| Crystal | Space group | Case | Method | Remark | Result |
|---|---|---|---|---|---|
| In4SSe7Zn2 | Pm | - | r2SCAN+D3(BJ) | doubtful: it includes the strain energy of another functional's geometry | E_mix (ref. ZnIn2S4 and ZnIn2Se4, both R3m) 3.069 meV atom⁻¹ |
| D022 VAl3 | I4/mmm | Pt substituting for Al (site 1 of 2), 1 in 27 | BLYP | doubtful: it includes the strain energy of another functional's geometry | substitutional energy -0.24 eV |